DFT results

With GGA-PBEsol, we obtain for alpha-trititanium pentoxide(001) (film thickness 5.0 Å) an E_vac − E_CBM of 3.99 eV.
With DFT-LDA, we obtain for ordered Hf0.5Zr0.5Cl4 (P2) an electron effective mass m* of 3.24 m_e.
As measured, bulk GaInO3 (β-Ga2O3 type, C2/m) has a band gap of 3.3 eV (approximate). Calculations on hexagonal GaInO3(10-10) (film thickness 8.6 Å) with PBE+D3(BJ) yield a calculated bandgap of 1.18 eV.
Calculations on the As_Se defect in iron selenide (P63/mmc) (25% As-doped) with GGA-PBEsol (remark: doubtful) yield a total spin magnetic moment of the cell of 5.38 μB and a maximum site-projected spin moment of 1.483 μB.